Simulation summary

[r2SCANh] rhombohedral BST 50/50 (R3m), +1% biaxial strain in the (0001) plane: calculated band gap = 3.40 eV [lab value: Ba0.5Sr0.5TiO3 (alloy, Pm-3m): optical gap 3.96 eV (film)]
[DFT (PBEsol)] rhombohedral ordered AlP0.5As0.5 (R3m), +1% biaxial strain in the (0001) plane, other dimensions held: lowest Γ-point phonon frequency excluding acoustic modes (imaginary reported as negative) = 87.37 cm⁻¹, relative permittivity ε_r (electronic contribution, averaged over directions) = 8.977